Simulation summary

Within r2SCAN+rVV10, the reaction Si-O + H2O → Si-OH + H-O of one molecule with one Si-O bond in amorphous HfSiO4 (at one 1.62 Å bond picked as typical, with the attacked Si bonded to 4 O, and the leaving O to 2 Si at an angle of 140° to the bond) (remark: this method missed its lab check on reaction energies; a learned potential made the glass; other bonds change too; the search is unsure in glasses with a metal) is found to have an energy of reaction from the separated gas molecule and glass, negative when energetically favored of 0.12 eV.
Within RPBE, off-center N on Si's site in Zr2Si (I4/mcm) (remark: not checked against measurements) is found to have a defect formation energy relative to the lowest-energy N site at the Zr-rich limit where a native defect becomes spontaneous of 0.00 eV, a defect formation energy relative to the lowest-energy N site at the Si-rich limit where a native defect becomes spontaneous of 3.49 eV and an E_f − E_f,min for N sites at mid-range chemical potentials of 1.66 eV.
Within ωB97M-V/SMD//B3LYP-D4 with 12 explicit outer waters, aqueous [Co(HO2)2(H2O)3] (trigonal bipyramidal, quartet, ligand bound by 2 O, protonated at O ×2; ligand, in any protonation state: peroxide) is found to have a total charge on the outer waters from IAO population analysis of -0.03 e.
Within PBE0-D3(BJ)/SMD//B3LYP-D4, oxidation by aqueous peracetic acid (PAA) of the Ge–Ge bond in germanium modeled as a GeH2F–GeH3 cluster (stepwise oxidative pathway, 1 M etchant, 3 added explicit waters) (remark: this method missed its lab check; in ωB97M-V/SMD it lies below a neighboring minimum, so is no barrier from that side) is found to have a free energy of activation from the separated reactants to the first transition state at 25 °C (Ge–O bond formation with 2 hydrogen transfers) of 50.9 kJ/mol.
Within DFT (r2SCAN), an O atom (bonded to 3 In; 3.27 Å from the defect) at interstitial H (charge -1; as H on metal; nearest metals In at 2.0 Å, In at 2.1 Å, In at 2.3 Å, Zn at 2.8 Å and Ga at 3.4 Å) in a-InGaZnO (In:Ga:Zn = 5:1:3) (remark: such values missed their lab check; a learned potential made the glass; usually not the lowest form at this charge) is found to have a ¹⁷O C_Q of 4.88 MHz and a ηQ of 0.20.
interstitial O in amorphous InGaZnO4 (cooling rate of 270 × 10¹² K/s) (charge 0, as a peroxide ion, with O bonded to Zn at 1.94 Å, Zn at 1.98 Å, and O bonded to Zn at 1.93 Å, In at 2.15 Å) was studied in DFT (r2SCAN) (remark: a learned potential made the glass), where its d(O–O) equals 1.484 Å, its maximum harmonic wavenumber ν̃_max of the defect atoms, host held fixed equals 896 cm⁻¹ and its average partial charge of that oxygen from Bader analysis equals -0.70 e.
N-vacancy defect near the interface between Si4O5N2 and Si(001) (in a-Si4O5N2 0.1 Å from interface 2, at a site bound to 3 Si, Fermi energy at the Si valence-band edge, against the isolated N2 molecule) was studied in DFT (r2SCAN) (remark: one site in one model; the defect moves or rebonds away from this site; not checked against measurements), where its E^f (q = +1) equals 2.57 eV and its E^f (q = 0) equals 3.32 eV.
Al(acac)(CH3) adsorbed on Al/Ni-terminated NiAl(110) (acac: acetylacetonate) was studied in r2SCAN+rVV10//rev-vdW-DF2 (remark: the same calculation in rev-vdW-DF2 missed its lab check), where its E_form using solid Al and CH4, H2O and H2 gases as references equals 3.36 eV.
The band of the antisymmetric deformation of CH3 bonded to N (12 modes per cell) at the reacting site after the step Ge-H* + Hf(NMe2)4 → Ge-Hf(NMe2)3* + HNMe2 on H-terminated Ge(100)-(2×1) (one H per dimer atom) (A_cell = 1.3 nm²) was studied in r2SCAN+rVV10 (remark: the product may have lower forms), where its ω_harm (intensity-weighted mean) equals 1471 cm⁻¹ and its ω_harm (D in place of H) equals 1056 cm⁻¹.
The reaction Ru(tmm)(CO)3 → C7H5O3Ru* + H* (by C-H scission; Ru(tmm)(CO)3 = tricarbonyl(trimethylenemethane)ruthenium) at a full inhibitor layer of pyridine (bound by pyridine → pyridine*; 2.5 per nm²) on Ru(0001) (clean surface) (slab cell with a surface area of 1.57 nm²) was studied in r2SCAN+rVV10 (remark: an unconfirmed saddle; the inhibitors move aside, over an unknown barrier), where its C–H distance between the reacting atoms in the transition state equals 1.56 Å, its H–Ru distance between the reacting atoms in the transition state equals 1.62 Å and its C–Ru distance between the reacting atoms in the transition state equals 2.07 Å.
gaseous BiOF (name: fluorooxobismuth) was studied in ωB97M-V//ωB97X-D3(BJ), where its Bi 6p character of the excess-electron orbital in the relaxed anion equals 72 %, its O 2p character of the excess-electron orbital in the relaxed anion equals 22 % and its √⟨r²⟩ of the excess-electron orbital at the anion's equilibrium structure equals 2.0 Å.
The point defect Ge(As) in B3 aluminum arsenide (-1 charge state, 1 × 10²⁰ defects per cm³, excluding phonon scattering by free carriers) was studied in PBEsol (partly with r2SCAN force constants) + T-matrix and Boltzmann transport (remark: the same calculation in r2SCAN missed its lab check on dopants that give free carriers; the change in the bonds probably reaches beyond the atoms calculated), where its average phonon-defect relaxation rate 1/τ at 0.5 THz, mass mismatch only equals 1.9e-05 ns⁻¹, its average phonon-defect relaxation rate 1/τ at 1 THz, mass mismatch only equals 0.00035 ns⁻¹, its average phonon-defect relaxation rate 1/τ at 1.5 THz, mass mismatch only equals 0.0023 ns⁻¹, its average phonon-defect relaxation rate 1/τ at 2 THz, mass mismatch only equals 0.014 ns⁻¹, its average phonon-defect relaxation rate 1/τ at 3 THz, mass mismatch only equals 0.093 ns⁻¹ and its average phonon-defect relaxation rate 1/τ at 4 THz, mass mismatch only equals 0.10 ns⁻¹.
The reaction O-H* + Ru(EtCp)2 → O-Ru(EtCp)* + EtCpH (Ru(EtCp)2 = bis(ethylcyclopentadienyl)ruthenium) at a full inhibitor layer of hexamethyldisilazane (bound by SiMe3(NHSiMe3) + H* → SiC3H9* + SiC3H11N; 2.8 per nm²) on amorphous SiO2 with 4.1 OH per nm² (1.45 nm² cell, gas at 10 Pa) was studied in transition-state theory on rev-vdW-DF2//r2SCAN+rVV10 (remark: not checked against measurements; from a constrained structure, not a true saddle; one patch of a glass that a learned potential made; the final products' energy is unknown; the slab has a lower form; with estimated vibrations), where its log10(r_net / s⁻¹) per site at 150 °C, competing reactions neglected equals -63.9, its log10(r_net / s⁻¹) per site at 250 °C, competing reactions neglected equals -52.3 and its log10(r_net / s⁻¹) per site at 350 °C, competing reactions neglected equals -44.4.
Within rev-vdW-DF2, the reaction TaCp(CO)4(g) + 3 AlH3(N(CH3)3)(g) → Al3Ta(s) + CpH(g) + 3 N(CH3)3(g) + 4 CO(g) + 4 H2(g) (remark: this method missed its lab check, putting depositions too far uphill) is found to have an electronic energy of reaction of 2.83 eV, a ΔG_rxn (200 °C, each gas at 1 bar) of -2.46 eV, a ΔG_rxn (300 °C, each gas at 1 bar) of -3.49 eV and a ΔG_rxn (400 °C, each gas at 1 bar) of -4.51 eV.
the gas-phase reaction Si(vinyl)(OMe)3 → SiH(OMe)3 + C2H2 was studied in r2SCAN-D4//PBE0-D3(BJ) (remark: not checked against measurements), where its enthalpy change of the reaction at 298 K equals 199.2 kJ/mol.
Within DFT (PBEsol), Ge-substituted Hf0.25Zr0.75O2 (monoclinic, P21/c) with a Ge cation fraction of 3.12% (fully relaxed Zr24Hf7GeO64 supercell, one special quasi-random structure) (remark: not checked against measurements) is found to have a ⟨ε∞⟩ of 5.21.